DFT results

We ran DFT-HSE06 on the N_O defect in amorphous InGaZnO₄ (O site, defect-free cell: d(O–Zn) = 1.97 Å, d(O–Ga) = 2.01 Å, d(O–In) = 2.11, 2.54 Å) (remark: a learned potential made the glass; not checked against measurements, and a related check on crystals missed; the RPA puts such levels lower in energy; one site in one model) and found that its (1+/1-) transition level below the conduction band is 0.85 eV.